Simulation summary

## Ga<sub>3</sub>AsTe<sub>3</sub> (Pmn2<sub>1</sub>, no. 31)
r²SCAN+rVV10 results
volume per atom: 28 Å³ per atom